Relaxed structures from a DFT study of Si on C's site near the interface of nitrided SiO2 on 4H-SiC(11-20)

They can include metastable forms and reference structures, such as a clean host or a free molecule. Learned potentials proposed many of the starting structures, and made any amorphous part.

A periodic cell (C67H4N12O60Si108, charge +2), relaxed in r2SCAN:
251
Lattice="10.6618 0 0 0 10.0772 0 0.2082 1.0451 27.3764" pbc="T T T"
Si 5.171 5.696 0.027
Si 2.639 0.14 0.513
C 2.736 2.091 0.469
Si 0.933 2.886 0.588
Si 9.862 5.393 0.639
C 6.37 9.695 0.643
Si 8.084 0.431 0.715
N 0.775 4.662 0.746
Si 0.891 7.885 0.718
Si 6.307 2.851 0.757
Si 6.224 7.883 0.789
N 1.001 9.639 0.801
N 7.897 2.182 0.881
N 6.253 4.648 0.875
N 4.634 7.08 0.903
N 9.971 7.15 0.858
C 0.071 2.16 2.108
Si 3.63 2.464 2.113
Si 3.679 4.649 2.098
C 8.94 4.697 2.136
Si 1.614 5.392 2.088
C 3.647 9.675 2.089
Si 5.441 0.231 2.193
Si 0.108 0.27 2.156
C 5.436 2.094 2.208
Si 8.94 2.806 2.176
Si 7.2 5.323 2.24
C 1.825 7.237 2.182
C 7.23 7.206 2.163
Si 3.626 7.765 2.218
Si 9.009 7.833 2.184
C 8.995 9.73 2.152
Si 2.743 0.219 3.718
Si 8.117 0.283 3.742
C 2.727 2.123 3.709
C 8.106 2.18 3.741
Si 0.952 2.779 3.699
C 0.963 4.678 3.716
Si 9.836 5.318 3.74
C 9.847 7.215 3.744
C 0.961 9.725 3.724
C 6.336 9.721 3.727
Si 6.316 2.776 3.766
C 6.379 4.683 3.785
C 4.562 7.269 3.78
Si 0.961 7.844 3.756
Si 6.342 7.856 3.771
Si 4.674 5.412 3.918
Si 0.095 0.279 5.287
Si 5.428 0.272 5.281
C 0.094 2.172 5.255
C 5.419 2.166 5.274
Si 3.643 2.78 5.267
Si 8.982 2.791 5.296
C 3.641 4.676 5.293
C 8.998 4.678 5.287
Si 1.864 5.322 5.271
Si 7.242 5.31 5.328
C 1.872 7.214 5.266
C 7.212 7.204 5.283
Si 8.984 7.838 5.3
Si 3.646 7.851 5.316
C 3.646 9.727 5.262
C 8.982 9.723 5.274
Si 2.752 0.28 6.823
Si 8.089 0.276 6.827
C 2.754 2.172 6.803
C 8.084 2.169 6.819
Si 0.979 2.795 6.815
Si 6.308 2.792 6.831
C 0.989 4.683 6.806
C 6.312 4.681 6.827
Si 9.879 5.315 6.835
C 4.534 7.206 6.829
C 9.871 7.208 6.818
Si 0.982 7.834 6.827
Si 6.312 7.833 6.831
C 0.98 9.722 6.816
C 6.31 9.72 6.806
Si 4.536 5.313 6.859
C 0.087 2.167 8.344
C 5.413 2.168 8.346
C 1.87 7.206 8.347
C 7.202 7.206 8.348
Si 3.638 2.79 8.369
Si 8.972 2.79 8.373
C 3.639 4.677 8.365
C 8.975 4.679 8.355
Si 1.865 5.312 8.365
Si 7.201 5.314 8.377
Si 3.643 7.833 8.378
Si 8.979 7.83 8.366
C 3.64 9.722 8.352
C 8.975 9.719 8.353
Si 0.089 10.35 8.374
Si 5.418 10.352 8.357
C 2.741 2.164 9.902
C 8.074 2.166 9.902
Si 0.963 2.784 9.904
Si 6.297 2.793 9.896
C 0.969 4.673 9.889
C 6.304 4.681 9.897
Si 4.531 5.312 9.911
Si 9.855 5.305 9.909
C 4.538 7.208 9.903
C 9.867 7.2 9.887
Si 0.983 7.825 9.897
Si 6.315 7.832 9.895
C 0.975 9.715 9.914
C 6.307 9.718 9.875
Si 2.75 10.346 9.913
Si 8.085 10.349 9.904
C 5.409 2.175 11.416
C 10.731 2.157 11.432
C 3.645 4.684 11.433
C 8.951 4.668 11.443
Si 1.859 5.296 11.434
Si 7.178 5.314 11.447
C 1.874 7.202 11.411
C 7.203 7.21 11.416
Si 8.99 7.828 11.432
C 8.965 9.719 11.436
Si 5.423 10.351 11.415
Si 3.62 2.792 11.457
Si 8.947 2.774 11.465
Si 3.655 7.827 11.457
C 3.636 9.723 11.45
Si 10.742 10.337 11.477
C 6.314 9.718 12.947
C 2.69 2.169 13.027
C 8.043 2.152 13.034
Si 0.915 2.747 13.01
Si 6.275 2.796 12.983
C 0.953 4.65 12.973
C 6.288 4.686 13.015
Si 4.505 5.316 13.004
Si 9.866 5.309 12.963
C 4.574 7.198 13.017
C 9.909 7.196 12.957
Si 1.015 7.814 12.974
Si 6.34 7.823 12.982
Si 8.09 10.325 13.011
Si 2.725 10.362 13.005
C 0.971 9.702 13.07
N 2.031 7.128 14.234
N 10.597 2.027 14.317
N 5.245 2.163 14.252
N 3.512 4.648 14.308
N 7.342 7.16 14.276
N 9.025 9.603 14.341
Si 1.901 5.394 14.415
Si 8.954 7.841 14.443
Si 5.361 10.477 14.369
Si 9.013 2.789 14.539
Si 3.663 2.895 14.463
C 9.016 4.691 14.543
Si 7.258 5.4 14.473
Si 3.604 7.844 14.486
C 3.665 9.709 14.478
Si 10.614 10.351 14.56
H 3.157 10.069 15.384
O 6.346 10.109 15.581
O 0.934 5.175 15.73
O 9.662 7.13 15.75
H 8.43 2.287 15.801
O 6.471 4.939 15.808
Si 9.994 5.519 15.917
O 4.178 7.327 15.914
O 3.143 2.527 15.976
O 0.438 9.898 16.072
O 4.153 4.676 17.122
Si 5.737 5.043 17.228
Si 6.38 9.997 17.162
Si 3.327 3.316 17.399
O 9.531 5.058 17.401
Si 4.631 7.585 17.442
O 5.117 9.115 17.639
O 7.749 9.286 17.572
Si 0.505 9.941 17.706
O 6.422 1.392 17.777
O 5.837 6.556 17.773
O 0.38 1.408 18.137
O 1.885 3.559 18.062
O 6.4 3.983 18.249
O 1.917 9.372 18.247
O 4.208 2.483 18.487
O 3.427 7.304 18.486
O 10.053 9.11 18.561
Si 5.815 2.548 18.698
Si 0.932 2.644 18.993
Si 9.851 4.993 18.98
Si 8.497 9.231 18.99
O 0.404 6.02 19.325
Si 2.702 8.468 19.334
O 10.304 3.511 19.433
O 7.855 7.976 19.789
O 8.596 5.442 19.919
O 8.219 10.532 19.93
O 3.865 9.335 20.049
O 6.265 2.294 20.22
O 1.808 2.163 20.267
O 1.762 7.867 20.519
Si 0.62 6.758 20.747
Si 8.402 6.823 20.758
Si 7.153 1.147 20.93
O 9.858 7.37 21.25
Si 4.494 9.774 21.451
O 6.085 10.103 21.453
Si 2.313 1.838 21.741
O 3.691 1.021 21.89
O 0.963 5.668 21.918
O 7.431 6.575 22.037
O 8.003 1.871 22.114
O 1.107 1.006 22.463
O 4.221 8.557 22.502
O 2.613 3.168 22.636
O 9.628 4.014 22.695
O 6.947 4.144 22.929
Si 8.257 3.177 23.026
Si 10.77 5.093 23.161
Si 6.767 5.719 23.24
O 5.228 6.245 23.506
Si 4.845 7.816 23.764
O 10.055 6.284 23.982
Si 0.976 10.834 24.046
O 6.294 8.476 24.059
Si 2.264 3.387 24.192
O 1.135 4.522 24.269
O 10.088 10.634 24.438
O 1.886 9.572 24.468
O 8.439 2.642 24.561
O 7.538 5.925 24.684
O 1.623 2.036 24.828
O 3.555 3.823 25.081
Si 8.979 6.535 25.121
O 3.95 8.122 25.114
Si 8.844 1.225 25.206
O 8.764 8.141 25.187
Si 7.308 8.781 25.223
O 7.503 10.363 25.236
Si 2.805 9.134 25.708
Si 4.069 4.027 26.581
O 9.367 6.028 26.607
O 3.408 10.422 26.564
H 0.42 3.576 26.734
O 6.593 8.053 26.653
O 9.219 1.323 26.771
O 5.629 3.548 26.789
O 4.235 5.732 26.816
O 1.839 8.365 26.758
H 6.011 11.094 27.151

A periodic cell (C67H4N12O60Si108, charge +2), relaxed in r2SCAN:
251
Lattice="10.6618 0 0 0 10.0772 0 0.2082 1.0451 27.3764" pbc="T T T"
Si 3.423 6.015 0.109
C 2.667 2.096 0.482
Si 2.625 0.168 0.555
Si 0.9 2.854 0.604
Si 9.88 5.378 0.643
Si 7.999 0.424 0.692
Si 6.15 7.82 0.657
C 6.296 9.688 0.674
Si 6.19 2.849 0.807
N 0.837 4.65 0.808
N 4.465 7.239 0.791
Si 0.944 7.823 0.829
N 1.011 9.554 0.802
N 7.804 2.182 0.88
N 10.032 7.128 0.856
N 5.949 4.557 1.131
Si 4.265 4.674 1.836
Si 0.06 0.231 2.149
C 0.021 2.128 2.104
Si 3.567 2.547 2.127
C 8.894 4.68 2.097
Si 1.715 5.331 2.147
C 7.154 7.178 2.118
Si 8.951 7.815 2.149
C 3.597 9.705 2.128
C 8.95 9.711 2.125
Si 5.4 0.222 2.212
Si 8.874 2.784 2.155
Si 7.103 5.297 2.243
C 5.358 2.063 2.261
C 1.876 7.171 2.261
Si 3.642 7.841 2.268
Si 2.712 0.241 3.732
Si 8.082 0.266 3.735
C 2.689 2.135 3.713
C 8.071 2.167 3.74
Si 0.918 2.745 3.708
C 0.995 4.645 3.709
Si 9.812 5.304 3.705
C 9.815 7.2 3.72
C 0.933 9.706 3.72
C 6.308 9.703 3.738
Si 6.278 2.767 3.787
C 6.356 4.678 3.848
C 4.549 7.272 3.794
Si 0.933 7.824 3.794
Si 6.332 7.837 3.756
Si 4.62 5.405 3.925
Si 0.065 0.263 5.291
Si 5.405 0.261 5.29
C 0.065 2.155 5.262
C 5.389 2.154 5.295
Si 3.616 2.777 5.276
Si 8.955 2.776 5.293
C 3.623 4.673 5.305
C 8.998 4.666 5.274
Si 1.854 5.304 5.298
C 1.849 7.199 5.287
C 7.196 7.193 5.285
Si 8.959 7.823 5.297
Si 3.626 7.852 5.327
C 3.616 9.726 5.27
C 8.956 9.709 5.269
Si 7.225 5.303 5.352
Si 2.731 0.275 6.834
Si 8.066 0.265 6.828
C 2.731 2.166 6.812
C 8.063 2.16 6.822
Si 0.956 2.781 6.824
Si 6.286 2.783 6.844
C 0.969 4.669 6.816
Si 9.865 5.304 6.835
C 4.516 7.199 6.833
C 9.852 7.197 6.817
Si 0.962 7.824 6.843
Si 6.296 7.824 6.834
C 0.959 9.712 6.82
C 6.288 9.71 6.814
C 6.3 4.672 6.851
Si 4.521 5.303 6.866
C 0.068 2.156 8.352
C 5.395 2.159 8.359
Si 3.62 2.782 8.379
Si 8.953 2.78 8.378
C 3.625 4.67 8.374
C 8.96 4.669 8.357
Si 1.851 5.301 8.375
Si 7.185 5.304 8.391
C 1.854 7.195 8.356
C 7.186 7.197 8.353
Si 3.627 7.825 8.385
Si 8.96 7.82 8.369
C 3.622 9.714 8.36
C 8.957 9.709 8.355
Si 0.07 10.34 8.381
Si 5.4 10.343 8.366
C 2.726 2.156 9.913
C 8.059 2.156 9.908
Si 0.947 2.774 9.913
Si 6.282 2.784 9.907
C 0.955 4.663 9.896
C 6.29 4.672 9.91
Si 4.517 5.303 9.92
Si 9.841 5.295 9.914
C 4.524 7.199 9.908
C 9.853 7.191 9.889
Si 0.968 7.816 9.905
Si 6.301 7.823 9.902
C 0.96 9.705 9.919
C 6.292 9.709 9.882
Si 2.735 10.338 9.922
Si 8.069 10.339 9.909
C 10.718 2.147 11.44
C 5.395 2.166 11.427
C 3.632 4.675 11.442
C 8.939 4.659 11.448
Si 1.847 5.286 11.442
C 1.863 7.192 11.417
C 7.192 7.201 11.421
Si 8.978 7.819 11.437
C 8.953 9.71 11.441
Si 5.411 10.343 11.424
Si 3.607 2.783 11.469
Si 8.934 2.765 11.473
Si 7.166 5.305 11.456
Si 3.643 7.818 11.462
C 3.624 9.715 11.457
Si 10.73 10.327 11.482
C 8.032 2.143 13.042
C 2.68 2.162 13.042
Si 0.904 2.738 13.019
Si 6.264 2.788 12.993
C 0.944 4.642 12.98
C 6.279 4.678 13.024
Si 4.495 5.307 13.012
Si 9.857 5.3 12.969
C 4.565 7.19 13.018
C 9.9 7.187 12.961
Si 1.007 7.805 12.981
Si 6.33 7.815 12.987
C 6.304 9.709 12.954
Si 8.08 10.316 13.018
Si 2.716 10.354 13.013
C 0.963 9.693 13.071
N 2.025 7.12 14.24
N 10.587 2.016 14.325
N 5.235 2.157 14.262
N 3.504 4.64 14.32
N 7.334 7.152 14.281
N 9.02 9.593 14.346
Si 1.895 5.386 14.422
Si 8.946 7.831 14.448
Si 5.356 10.471 14.379
Si 9.004 2.779 14.547
Si 3.654 2.888 14.483
C 9.009 4.681 14.549
Si 7.25 5.393 14.48
Si 3.6 7.837 14.488
C 3.659 9.702 14.486
Si 10.61 10.339 14.56
H 3.149 10.059 15.392
O 6.357 10.117 15.582
O 0.931 5.164 15.736
H 8.42 2.279 15.809
O 6.461 4.933 15.812
O 9.655 7.12 15.754
Si 9.99 5.509 15.922
O 4.2 7.32 15.903
O 3.145 2.525 16.003
O 0.462 9.869 16.058
O 4.154 4.671 17.145
Si 5.738 5.042 17.238
Si 6.404 10.007 17.163
Si 3.337 3.307 17.432
O 9.544 5.046 17.408
Si 4.647 7.589 17.431
O 5.148 9.112 17.632
O 7.788 9.323 17.571
Si 0.531 9.95 17.69
O 6.43 1.399 17.784
O 5.843 6.556 17.779
O 0.355 1.427 18.069
O 1.905 3.54 18.118
O 6.414 3.989 18.254
O 1.956 9.436 18.259
O 4.228 2.484 18.519
O 3.421 7.323 18.452
O 10.094 9.112 18.556
Si 5.838 2.554 18.714
Si 0.911 2.611 18.993
Si 9.87 4.989 18.986
Si 8.542 9.26 18.988
O 0.437 5.999 19.329
Si 2.732 8.491 19.322
O 10.302 3.499 19.444
O 7.899 8.004 19.776
O 8.613 5.459 19.907
O 8.286 10.562 19.937
O 3.93 9.301 20.049
O 6.317 2.312 20.226
O 1.722 2.021 20.267
O 1.783 7.889 20.495
Si 0.662 6.762 20.739
Si 8.434 6.843 20.742
Si 7.219 1.178 20.939
O 9.898 7.363 21.242
Si 4.566 9.789 21.433
O 6.155 10.117 21.441
Si 2.315 1.736 21.717
O 3.768 1.057 21.816
O 1.047 5.7 21.921
O 7.447 6.623 22.005
O 8.055 1.927 22.122
O 4.263 8.622 22.536
O 1.243 10.85 22.497
O 2.514 3.095 22.584
O 9.653 4.11 22.642
O 6.968 4.199 22.899
Si 8.296 3.262 23.005
Si 10.826 5.134 23.152
Si 6.823 5.775 23.235
O 5.286 6.3 23.518
Si 4.963 7.878 23.761
O 10.185 6.352 23.989
O 6.398 8.537 24.011
Si 0.948 10.767 24.071
Si 2.244 3.317 24.151
O 1.148 4.48 24.263
O 10.047 10.723 24.375
O 8.517 2.798 24.558
O 7.657 5.975 24.628
O 1.682 9.463 24.731
O 1.622 1.967 24.809
O 3.56 3.663 25.023
Si 9.059 6.644 25.074
O 4.032 8.224 25.112
O 8.864 8.251 25.064
O 7.509 10.518 25.072
Si 8.838 1.349 25.171
Si 7.407 8.922 25.182
Si 2.898 9.201 25.715
Si 3.943 4.056 26.528
O 3.795 5.754 26.525
O 9.462 6.11 26.563
O 6.823 8.346 26.581
O 3.39 10.493 26.568
H 0.36 3.635 26.742
O 9.169 1.353 26.757
O 5.501 3.645 26.821
O 2.265 8.144 26.94
H 5.945 11.104 27.181

A periodic cell (C67H4N12O60Si108, charge +3, net moment 1 μB), relaxed in r2SCAN:
251
Lattice="10.6618 0 0 0 10.0772 0 0.2082 1.0451 27.3764" pbc="T T T"
Si 5.238 5.749 0.083
Si 2.622 0.11 0.537
C 2.698 2.043 0.511
Si 0.899 2.863 0.599
Si 9.847 5.379 0.638
C 6.366 9.723 0.644
Si 8.079 0.441 0.722
N 0.749 4.637 0.748
Si 0.877 7.862 0.724
Si 6.306 2.871 0.762
N 6.331 4.661 0.837
Si 6.236 7.922 0.797
N 0.984 9.614 0.813
N 7.885 2.187 0.891
N 4.655 7.131 0.907
N 9.955 7.136 0.862
Si 3.644 4.642 1.864
C 0.05 2.142 2.122
Si 3.595 2.473 2.15
C 8.942 4.69 2.149
Si 1.593 5.356 2.104
C 3.632 9.666 2.105
Si 5.421 0.238 2.194
Si 0.092 0.254 2.162
C 5.413 2.103 2.208
Si 8.927 2.802 2.186
Si 7.216 5.321 2.232
C 1.815 7.213 2.187
C 7.226 7.208 2.167
Si 3.615 7.763 2.22
Si 9.001 7.825 2.187
C 8.98 9.722 2.158
Si 2.724 0.206 3.724
Si 8.098 0.271 3.741
C 2.703 2.1 3.726
C 8.086 2.169 3.747
Si 0.934 2.766 3.705
C 0.934 4.663 3.723
Si 9.824 5.304 3.745
C 9.835 7.203 3.749
C 0.945 9.708 3.732
C 6.316 9.71 3.726
Si 6.299 2.769 3.758
C 6.354 4.675 3.758
Si 4.632 5.374 3.805
C 4.545 7.24 3.769
Si 0.948 7.828 3.754
Si 6.322 7.842 3.764
C 3.628 4.662 5.237
Si 0.077 0.265 5.285
Si 5.41 0.259 5.274
C 0.072 2.157 5.262
C 5.401 2.153 5.272
Si 3.624 2.767 5.257
Si 8.962 2.779 5.295
C 8.969 4.667 5.287
Si 1.847 5.303 5.256
Si 7.21 5.299 5.309
C 1.856 7.196 5.269
C 7.193 7.192 5.28
Si 3.631 7.827 5.304
Si 8.966 7.825 5.295
C 3.631 9.704 5.265
C 8.963 9.71 5.277
Si 2.738 0.264 6.816
Si 8.071 0.262 6.822
C 2.739 2.158 6.803
C 8.066 2.155 6.823
Si 0.961 2.78 6.811
Si 6.288 2.777 6.822
C 0.972 4.668 6.802
C 6.292 4.666 6.817
Si 4.515 5.296 6.819
Si 9.858 5.3 6.825
C 4.517 7.189 6.825
C 9.854 7.193 6.819
Si 0.966 7.819 6.821
Si 6.294 7.819 6.822
C 0.964 9.707 6.82
C 6.292 9.706 6.806
C 0.071 2.153 8.349
C 5.397 2.153 8.346
C 3.625 4.664 8.347
C 1.854 7.19 8.349
C 7.185 7.191 8.346
Si 5.403 10.338 8.349
Si 3.619 2.776 8.36
Si 8.952 2.776 8.369
C 8.959 4.664 8.355
Si 1.846 5.296 8.354
Si 7.179 5.298 8.362
Si 3.629 7.818 8.37
Si 8.962 7.817 8.361
C 3.624 9.706 8.355
C 8.96 9.704 8.355
Si 0.075 10.337 8.371
C 2.728 2.151 9.903
C 8.059 2.151 9.906
Si 0.944 2.77 9.903
Si 6.277 2.778 9.891
C 0.957 4.659 9.889
C 6.29 4.666 9.892
Si 4.51 5.297 9.895
Si 9.835 5.289 9.903
C 4.522 7.192 9.904
C 9.853 7.184 9.887
Si 0.97 7.814 9.898
Si 6.302 7.818 9.891
C 0.96 9.701 9.92
C 6.291 9.704 9.876
Si 2.739 10.333 9.91
Si 8.071 10.336 9.901
C 10.719 2.144 11.439
C 5.395 2.161 11.418
C 3.633 4.67 11.429
C 8.941 4.653 11.445
Si 1.841 5.281 11.433
Si 7.159 5.297 11.443
C 1.862 7.185 11.415
C 7.191 7.192 11.416
Si 8.979 7.814 11.435
C 8.955 9.703 11.437
Si 5.412 10.338 11.416
Si 3.6 2.778 11.458
Si 8.928 2.759 11.467
Si 3.647 7.815 11.462
C 3.621 9.709 11.457
Si 10.733 10.326 11.483
C 6.304 9.703 12.948
C 8.032 2.138 13.04
C 2.679 2.158 13.031
Si 0.899 2.733 13.019
Si 6.257 2.781 12.986
C 0.946 4.638 12.978
C 6.278 4.671 13.013
Si 4.489 5.302 13.004
Si 9.849 5.291 12.968
C 4.563 7.183 13.023
C 9.901 7.181 12.957
Si 1.009 7.806 12.989
Si 6.332 7.811 12.988
Si 8.079 10.313 13.017
Si 2.718 10.352 13.014
C 0.958 9.69 13.081
N 2.028 7.115 14.237
N 10.584 2.015 14.325
N 5.233 2.147 14.255
N 3.499 4.634 14.306
N 7.337 7.143 14.276
N 9.025 9.584 14.338
Si 1.891 5.38 14.425
Si 5.357 10.463 14.382
Si 9 2.776 14.55
Si 3.65 2.882 14.478
C 9.008 4.677 14.546
Si 7.247 5.38 14.479
Si 3.6 7.832 14.507
Si 8.944 7.823 14.462
C 3.657 9.698 14.486
Si 10.613 10.346 14.588
H 3.162 10.056 15.4
O 6.348 10.082 15.582
O 0.924 5.162 15.733
H 8.413 2.268 15.808
O 6.46 4.915 15.805
O 9.66 7.115 15.756
Si 9.984 5.5 15.932
O 4.171 7.316 15.928
O 3.126 2.519 15.983
O 0.425 9.905 16.098
O 4.151 4.662 17.116
Si 5.736 5.023 17.236
Si 6.383 9.981 17.171
Si 3.318 3.308 17.412
O 9.512 5.034 17.403
Si 4.636 7.567 17.461
O 5.119 9.099 17.644
O 7.757 9.277 17.573
Si 0.517 9.926 17.741
O 6.412 1.383 17.764
O 5.849 6.54 17.765
O 1.879 3.563 18.07
O 0.436 1.385 18.198
O 1.924 9.316 18.242
O 6.397 3.963 18.252
O 4.201 2.468 18.487
O 3.446 7.274 18.511
O 10.051 9.1 18.575
Si 5.808 2.527 18.704
Si 0.947 2.653 19.033
Si 9.831 4.975 18.988
Si 8.495 9.218 19.003
O 0.384 6.004 19.32
O 10.29 3.493 19.433
Si 2.703 8.434 19.354
O 7.846 7.961 19.789
O 8.572 5.426 19.916
O 8.212 10.52 19.934
O 3.852 9.312 20.073
O 6.252 2.265 20.222
O 1.834 2.25 20.325
O 1.752 7.834 20.527
Si 0.604 6.731 20.75
Si 8.384 6.805 20.762
Si 7.142 1.122 20.94
O 9.844 7.345 21.252
Si 4.487 9.766 21.47
O 6.083 10.068 21.454
Si 2.363 1.895 21.786
O 3.719 1.039 21.885
O 0.945 5.632 21.91
O 7.41 6.558 22.037
O 7.976 1.848 22.13
O 1.151 1.078 22.514
O 4.197 8.572 22.544
O 2.713 3.2 22.706
O 9.584 4.007 22.661
O 6.917 4.127 22.942
Si 8.23 3.163 23.028
Si 10.731 5.067 23.145
Si 6.75 5.705 23.246
O 5.216 6.243 23.518
Si 4.836 7.811 23.786
O 10.032 6.265 23.968
O 6.279 8.483 24.083
Si 1.035 10.866 24.091
Si 2.279 3.428 24.238
O 1.067 4.47 24.263
O 1.926 9.579 24.48
O 10.146 10.671 24.482
O 8.444 2.644 24.565
O 7.52 5.92 24.689
O 1.723 2.043 24.887
Si 8.969 6.521 25.117
Si 8.87 1.238 25.218
O 3.491 4.004 25.178
O 3.949 8.068 25.158
O 8.77 8.13 25.175
Si 7.324 8.785 25.219
O 7.536 10.363 25.236
Si 2.811 9.108 25.732
O 9.356 6.019 26.605
O 3.413 10.388 26.6
H 0.397 3.544 26.742
Si 4.009 3.996 26.685
O 6.614 8.066 26.67
O 9.223 1.339 26.788
O 5.593 3.607 26.798
O 1.822 8.342 26.763
H 6.009 11.109 27.145
O 4.135 5.727 27.259
